First-principles data

Task: estimate the PET-OMat-S (machine-learned potential) result for TiCoNi [Imma] (remark: doubtful: the cell and its end members may not have kept one structure).
Answer: energy of mixing from TiCo2 and TiNi2 in the Fd-3m structure 1.733 meV/atom